Relaxed structures from a DFT study of SiH2I adsorbed on Ni-terminated δ-Ni2Si(100) (axes b < a < c) precovered with 2.9 CH2CHCH2 per nm²

They can include metastable forms and reference structures, such as a clean host or a free molecule. Learned potentials proposed many of the starting structures, and made any amorphous part.

A slab (C9H17INi48Si25), relaxed in rev-vdW-DF2 with the first 32 atoms held:
100
Lattice="10.2355 0 0 -0.551 10.2207 0 0 0 25" pbc="T T F"
Ni 0.311 1.679 6
Ni 7.85 4.234 6
Ni 5.154 6.789 6
Ni 2.457 9.344 6
Ni 4.737 0.949 6.646
Ni 2.041 3.504 6.646
Ni 9.58 6.059 6.646
Ni 6.883 8.614 6.646
Si 9.008 0.055 6.872
Si 6.311 2.61 6.872
Si 3.615 5.165 6.872
Si 0.918 7.72 6.872
Si 2.542 1.332 7.232
Si -0.155 3.887 7.232
Si 7.384 6.443 7.232
Si 4.687 8.998 7.232
Ni 8.507 2.226 7.459
Ni 5.81 4.782 7.459
Ni 3.114 7.337 7.459
Ni 0.417 9.892 7.459
Ni 6.777 0.401 8.104
Ni 4.081 2.956 8.104
Ni 1.384 5.511 8.104
Ni 8.923 8.067 8.104
Ni 0.762 2.154 8.508
Ni 8.3 4.709 8.508
Ni 5.604 7.264 8.508
Ni 2.907 9.819 8.508
Ni 9.268 0.329 9.154
Ni 6.571 2.884 9.154
Ni 3.874 5.439 9.154
Ni 1.178 7.994 9.154
Si 5.008 1.226 9.331
Si 2.293 3.77 9.254
Si 9.841 6.343 9.334
Si 7.146 8.895 9.325
Si 3.343 7.613 9.729
Si 0.661 10.15 9.73
Si 8.758 2.463 9.77
Si 6.06 5.044 9.774
Ni 2.786 1.579 9.889
Ni 0.083 4.142 9.88
Ni 7.643 6.718 9.92
Ni 4.929 9.265 9.911
Ni 7.248 0.861 10.634
Ni 4.521 3.4 10.564
Ni 1.787 6.046 10.621
Ni 9.439 8.574 10.689
Ni 5.107 6.848 11.026
Ni 2.405 9.325 11.024
Ni 7.832 4.182 11.073
Ni 0.26 1.544 11.156
Ni 1.984 3.43 11.449
Ni 6.856 8.592 11.545
Ni 4.687 0.892 11.556
Ni 9.534 5.96 11.558
Si 3.557 5.193 11.81
Si 6.213 2.55 12.086
Si 2.482 1.263 12.185
Si -0.192 3.785 12.162
Si 7.292 6.384 12.188
Si 0.813 7.568 12.16
Si 4.678 8.968 12.224
Si 8.441 10.148 12.195
Ni 5.719 4.759 12.351
Ni 8.439 2.165 12.543
Ni 3.057 7.398 12.594
Ni 0.472 9.784 12.707
Ni 3.974 2.895 12.923
Ni 6.723 0.359 13.02
Ni 1.431 5.321 13.008
Ni 8.824 7.921 13.007
Si 3.344 4.653 14.139
C 6.697 6.009 14.098
H 5.889 6.706 14.354
C 2.875 8.361 14.424
H 3.627 3.014 14.478
H 6.517 5.011 14.531
C 8.048 6.538 14.476
C 8.15 2.251 14.551
H 8.839 5.792 14.575
C 1.494 8.786 14.614
H 3.584 9.188 14.558
C 1.032 10.108 14.692
H 2.309 0.694 14.83
H 7.446 3.067 14.758
C 7.672 0.919 14.852
H 9.168 2.466 14.897
H 0.792 7.984 14.86
H 8.456 0.18 15.044
C 6.336 0.508 15.019
C 8.267 7.83 14.97
H 0.595 0.072 15.125
H 5.542 1.252 15.13
H 3.137 7.505 15.065
H 4.069 5.362 15.237
H 7.398 8.462 15.163
I 0.972 4.775 15.505
H 5.592 9.759 15.483
H 9.15 8.027 15.584

A slab (C9H17INi48Si25), relaxed in rev-vdW-DF2 with the first 32 atoms held:
100
Lattice="10.2355 0 0 -0.551 10.2207 0 0 0 25" pbc="T T F"
Ni 0.311 1.679 6
Ni 7.85 4.234 6
Ni 5.154 6.789 6
Ni 2.457 9.344 6
Ni 4.737 0.949 6.646
Ni 2.041 3.504 6.646
Ni 9.58 6.059 6.646
Ni 6.883 8.614 6.646
Si 9.008 0.055 6.872
Si 6.311 2.61 6.872
Si 3.615 5.165 6.872
Si 0.918 7.72 6.872
Si 2.542 1.332 7.232
Si -0.155 3.887 7.232
Si 7.384 6.443 7.232
Si 4.687 8.998 7.232
Ni 8.507 2.226 7.459
Ni 5.81 4.782 7.459
Ni 3.114 7.337 7.459
Ni 0.417 9.892 7.459
Ni 6.777 0.401 8.104
Ni 4.081 2.956 8.104
Ni 1.384 5.511 8.104
Ni 8.923 8.067 8.104
Ni 0.762 2.154 8.508
Ni 8.3 4.709 8.508
Ni 5.604 7.264 8.508
Ni 2.907 9.819 8.508
Ni 9.268 0.329 9.154
Ni 6.571 2.884 9.154
Ni 3.874 5.439 9.154
Ni 1.178 7.994 9.154
Si 4.992 1.213 9.22
Si 2.3 3.785 9.313
Si 9.837 6.336 9.341
Si 7.143 8.885 9.33
Si 8.753 2.482 9.759
Si 6.052 5.042 9.763
Si 3.351 7.588 9.753
Si 0.659 10.147 9.755
Ni 2.779 1.595 9.866
Ni 0.097 4.152 9.903
Ni 7.624 6.703 9.93
Ni 4.932 9.242 9.883
Ni 7.225 0.869 10.595
Ni 4.519 3.442 10.613
Ni 1.848 5.97 10.614
Ni 9.368 8.542 10.602
Ni 7.88 4.242 11.01
Ni 0.295 1.672 11.072
Ni 5.117 6.765 11.08
Ni 2.404 9.284 11.113
Ni 4.682 0.901 11.388
Ni 2.041 3.446 11.539
Ni 9.552 6.031 11.58
Ni 6.816 8.608 11.564
Si 8.923 0.014 12.003
Si 6.255 2.588 11.951
Si 0.853 7.655 12.042
Si 2.493 1.263 12.141
Si 3.586 5.049 12.102
Si -0.159 3.858 12.199
Si 7.361 6.448 12.244
Si 4.591 8.926 12.161
Ni 8.456 2.193 12.433
Ni 5.824 4.764 12.455
Ni 3.054 7.256 12.548
Ni 0.351 9.859 12.516
Ni 6.453 0.408 12.954
Ni 4.078 2.744 12.991
Ni 1.359 5.423 12.988
Ni 8.842 8.089 12.994
C 0.159 9.848 14.534
C 5.235 0.356 14.561
Si 6.509 4.725 14.559
C 2.873 7.148 14.578
H 3.874 9.836 14.564
H 0.212 0.583 14.747
C 4.775 1.72 14.811
C 2.444 5.778 14.789
H 2.619 1.474 14.869
C 3.45 2.182 14.855
H 3.265 5.056 14.852
H 3.906 7.345 14.893
H 2.177 7.932 14.893
C 8.233 8.565 14.905
C 9.632 8.655 14.856
H 7.633 9.478 14.876
H 1.194 9.822 14.898
I 8.285 2.769 14.978
C 1.144 5.276 14.996
H 5.538 2.395 15.198
H 7.404 5.759 15.179
H -0.028 7.783 15.178
H 6.042 0.05 15.252
H 1.037 4.24 15.323
H 0.311 5.928 15.267
H 3.255 3.124 15.375
H 7.764 7.705 15.385
H 5.57 4.422 15.704

A slab (C9H17INi48Si25), relaxed in rev-vdW-DF2 with the first 32 atoms held:
100
Lattice="10.2355 0 0 -0.551 10.2207 0 0 0 25" pbc="T T F"
Ni 0.311 1.679 6
Ni 7.85 4.234 6
Ni 5.154 6.789 6
Ni 2.457 9.344 6
Ni 4.737 0.949 6.646
Ni 2.041 3.504 6.646
Ni 9.58 6.059 6.646
Ni 6.883 8.614 6.646
Si 9.008 0.055 6.872
Si 6.311 2.61 6.872
Si 3.615 5.165 6.872
Si 0.918 7.72 6.872
Si 2.542 1.332 7.232
Si -0.155 3.887 7.232
Si 7.384 6.443 7.232
Si 4.687 8.998 7.232
Ni 8.507 2.226 7.459
Ni 5.81 4.782 7.459
Ni 3.114 7.337 7.459
Ni 0.417 9.892 7.459
Ni 6.777 0.401 8.104
Ni 4.081 2.956 8.104
Ni 1.384 5.511 8.104
Ni 8.923 8.067 8.104
Ni 0.762 2.154 8.508
Ni 8.3 4.709 8.508
Ni 5.604 7.264 8.508
Ni 2.907 9.819 8.508
Ni 9.268 0.329 9.154
Ni 6.571 2.884 9.154
Ni 3.874 5.439 9.154
Ni 1.178 7.994 9.154
Si 2.289 3.769 9.249
Si 5 1.218 9.314
Si 9.821 6.343 9.352
Si 7.149 8.87 9.362
Si 8.742 2.474 9.748
Si 0.663 10.162 9.747
Si 6.068 5.043 9.777
Si 3.351 7.595 9.773
Ni 2.788 1.584 9.894
Ni 0.07 4.143 9.875
Ni 4.938 9.262 9.924
Ni 7.633 6.695 10.015
Ni 4.515 3.402 10.547
Ni 7.232 0.861 10.613
Ni 1.77 5.956 10.551
Ni 9.415 8.566 10.608
Ni 7.888 4.217 11.046
Ni 5.223 6.863 11.022
Ni 0.251 1.657 11.094
Ni 2.442 9.379 11.056
Ni 1.974 3.457 11.449
Ni 4.716 0.922 11.549
Ni 9.556 6.022 11.605
Ni 6.914 8.597 11.619
Si 3.585 5.156 11.828
Si 6.237 2.564 12.024
Si 0.901 7.651 12.039
Si 8.985 0.021 12.059
Si 2.511 1.314 12.187
Si 10.026 3.842 12.167
Ni 3.117 7.326 12.24
Si 4.708 8.985 12.246
Ni 5.776 4.761 12.263
Si 7.423 6.486 12.45
Ni 8.432 2.203 12.543
Ni 0.433 9.9 12.53
Ni 3.977 2.941 12.912
Ni 6.729 0.391 13.012
Ni 1.419 5.39 12.97
Ni 9.017 8.096 12.993
H 6.072 4.8 14.064
C 6.738 5.728 14.137
Si 3.193 4.615 14.173
H 3.564 2.981 14.452
H 5.191 7.25 14.492
C 8.043 2.161 14.552
H 7.646 5.326 14.619
C 0.475 9.976 14.557
H 7.383 3.016 14.745
H 0.967 7.891 14.726
C 0.121 8.59 14.723
H 2.055 0.01 14.833
H 0.295 0.507 14.878
C 7.491 0.863 14.884
H 9.068 2.33 14.909
C 6.13 0.529 14.976
H 5.365 1.308 15.009
C 6.019 6.721 14.984
C 9.09 8.028 14.996
H 8.217 0.087 15.134
H 3.899 5.287 15.297
H 9.077 6.993 15.341
I 0.78 4.683 15.397
H 8.277 8.643 15.382
H 5.303 9.783 15.401
C 6.289 6.983 16.267
H 7.092 6.474 16.806
H 5.705 7.714 16.83

A slab (C9H17INi48Si25), relaxed in rev-vdW-DF2 with the first 32 atoms held:
100
Lattice="10.2355 0 0 -0.551 10.2207 0 0 0 25" pbc="T T F"
Ni 0.311 1.679 6
Ni 7.85 4.234 6
Ni 5.154 6.789 6
Ni 2.457 9.344 6
Ni 4.737 0.949 6.646
Ni 2.041 3.504 6.646
Ni 9.58 6.059 6.646
Ni 6.883 8.614 6.646
Si 9.008 0.055 6.872
Si 6.311 2.61 6.872
Si 3.615 5.165 6.872
Si 0.918 7.72 6.872
Si 2.542 1.332 7.232
Si -0.155 3.887 7.232
Si 7.384 6.443 7.232
Si 4.687 8.998 7.232
Ni 8.507 2.226 7.459
Ni 5.81 4.782 7.459
Ni 3.114 7.337 7.459
Ni 0.417 9.892 7.459
Ni 6.777 0.401 8.104
Ni 4.081 2.956 8.104
Ni 1.384 5.511 8.104
Ni 8.923 8.067 8.104
Ni 0.762 2.154 8.508
Ni 8.3 4.709 8.508
Ni 5.604 7.264 8.508
Ni 2.907 9.819 8.508
Ni 9.268 0.329 9.154
Ni 6.571 2.884 9.154
Ni 3.874 5.439 9.154
Ni 1.178 7.994 9.154
Si 5.004 1.216 9.303
Si 2.299 3.783 9.296
Si 9.841 6.344 9.327
Si 7.149 8.892 9.329
Si 8.76 2.483 9.746
Si 6.058 5.051 9.728
Si 0.67 10.167 9.715
Si 3.349 7.585 9.77
Ni 2.804 1.6 9.889
Ni 0.083 4.155 9.897
Ni 7.631 6.716 9.923
Ni 4.934 9.236 9.915
Ni 7.251 0.877 10.592
Ni 4.554 3.447 10.592
Ni 1.821 5.972 10.62
Ni 9.405 8.591 10.625
Ni 7.808 4.212 11.011
Ni 0.297 1.65 11.092
Ni 5.065 6.66 11.136
Ni 2.354 9.287 11.102
Ni 4.696 0.848 11.52
Ni 2.005 3.478 11.502
Ni 9.53 6.026 11.556
Ni 6.781 8.51 11.562
Si 8.975 0.055 12.021
Si 6.232 2.494 11.996
Si 3.575 5.043 12.115
Si 0.817 7.673 12.089
Si 2.486 1.277 12.154
Si -0.192 3.852 12.189
Si 7.309 6.309 12.194
Si 4.552 8.9 12.201
Ni 8.45 2.26 12.564
Ni 5.793 4.628 12.648
Ni 3.004 7.229 12.557
Ni 0.381 9.883 12.666
Ni 6.702 0.302 12.927
Ni 3.98 2.8 12.915
Ni 1.295 5.419 13.015
Ni 8.814 8.001 12.951
Si 6.955 8.712 13.951
C 2.694 1.81 14.253
H 7.232 0.041 14.44
C 2.211 0.406 14.367
H 2.449 9.868 14.405
H 1.924 2.539 14.535
H 8.516 8.471 14.464
C 8.202 2.808 14.589
C 7.45 4.016 14.614
H 8.017 4.955 14.559
C 2.501 7.019 14.568
C 0.905 0.028 14.704
C 6.047 4.135 14.677
H 3.628 1.939 14.839
H 1.755 7.784 14.809
H 0.153 0.795 14.911
H 9.235 2.903 14.939
C 2.1 5.667 14.885
H 3.52 7.286 14.875
H 7.689 1.93 14.989
H 5.494 3.241 14.989
C 0.764 5.245 14.994
H 2.899 4.938 15.064
H 5.645 5.08 15.053
H -0.035 5.978 15.13
H 0.191 9.288 15.192
H 0.558 4.243 15.375
I 5.971 7.707 16.036

A slab (C9H15Ni48Si24), relaxed in rev-vdW-DF2 with the first 32 atoms held:
96
Lattice="10.2355 0 0 -0.551 10.2207 0 0 0 25" pbc="T T F"
Ni 0.311 1.679 6
Ni 7.85 4.234 6
Ni 5.154 6.789 6
Ni 2.457 9.344 6
Ni 4.737 0.949 6.646
Ni 2.041 3.504 6.646
Ni 9.58 6.059 6.646
Ni 6.883 8.614 6.646
Si 9.008 0.055 6.872
Si 6.311 2.61 6.872
Si 3.615 5.165 6.872
Si 0.918 7.72 6.872
Si 2.542 1.332 7.232
Si -0.155 3.887 7.232
Si 7.384 6.443 7.232
Si 4.687 8.998 7.232
Ni 8.507 2.226 7.459
Ni 5.81 4.782 7.459
Ni 3.114 7.337 7.459
Ni 0.417 9.892 7.459
Ni 6.777 0.401 8.104
Ni 4.081 2.956 8.104
Ni 1.384 5.511 8.104
Ni 8.923 8.067 8.104
Ni 0.762 2.154 8.508
Ni 8.3 4.709 8.508
Ni 5.604 7.264 8.508
Ni 2.907 9.819 8.508
Ni 9.268 0.329 9.154
Ni 6.571 2.884 9.154
Ni 3.874 5.439 9.154
Ni 1.178 7.994 9.154
Si 4.987 1.211 9.249
Si 2.299 3.776 9.315
Si 9.837 6.33 9.326
Si 7.137 8.885 9.315
Si 8.75 2.485 9.774
Si 6.044 5.038 9.78
Si 3.347 7.591 9.752
Si 0.654 10.14 9.752
Ni 2.767 1.578 9.889
Ni 0.099 4.15 9.925
Ni 7.629 6.708 9.923
Ni 4.921 9.236 9.901
Ni 7.184 0.84 10.521
Ni 4.495 3.376 10.563
Ni 1.861 5.973 10.619
Ni 9.36 8.557 10.611
Ni 7.915 4.316 11.041
Ni 0.348 1.664 11.062
Ni 5.119 6.831 11.077
Ni 2.398 9.299 11.108
Ni 4.679 0.888 11.435
Ni 2.037 3.457 11.541
Ni 6.844 8.611 11.545
Ni 9.595 6.064 11.562
Si 8.907 0.032 12.048
Si 6.259 2.569 11.986
Si 0.876 7.684 12.04
Si 3.589 5.06 12.077
Si 2.513 1.282 12.195
Ni 8.479 2.235 12.204
Si -0.145 3.881 12.249
Ni 5.813 4.77 12.227
Si 7.382 6.454 12.244
Si 4.632 8.969 12.207
Ni 0.342 9.875 12.542
Ni 3.074 7.285 12.555
Ni 6.622 0.45 12.899
Ni 4.102 2.819 12.963
Ni 1.382 5.448 12.998
Ni 8.86 8.07 12.998
C 2.88 7.213 14.583
C -0.001 9.908 14.554
H 10.149 0.565 14.724
C 5.889 0.88 14.714
C 5.198 2.172 14.803
C 2.457 5.844 14.798
C 3.812 2.333 14.932
H 3.286 5.131 14.859
H 3.914 7.415 14.89
H 2.188 8.008 14.878
C 9.649 8.618 14.867
H 1.018 10.041 14.942
H 5.251 0.043 15.028
H 5.834 3.05 14.963
C 1.162 5.323 15.005
C 8.283 8.296 14.951
H 7.526 9.081 14.987
H 3.19 1.446 15.085
H 0.124 7.834 15.136
H 6.842 0.888 15.269
H 1.077 4.287 15.342
H 0.322 5.964 15.28
H 3.413 3.256 15.36
H 7.996 7.34 15.397
